DFT results

| compound | space group | case | method | enthalpy difference with respect to the Ibam structure [meV atom⁻¹] |
|---|---|---|---|---|
| SiO2 | I-42d | at 8 GPa | PBE+D3(BJ) | -326.5 |